* F occupying the oxygen site in a-InGaZnO4, charge +1, as a fluoride ion, with F bonded to In at 2.07 Å, In at 2.20 Å, In at 2.42 Å: r2SCAN (remark: a learned potential made the glass) ω_max of the defect (harmonic, host fixed) 484 cm⁻¹, Bader charge on that F atom -0.80 e